DFT results

Zr5P2S4 (R-3m), neutral S vacancy (6-fold site), 33-atom cell by rVV10 => density of states N(E) averaged over approximately E$_{F}$ ± 0.4 eV 0.485 states/eV per atom